Computed values

compound, space group, method, calculated band gap [eV]
BaAg5, F-43m, r2SCAN-L, 0.00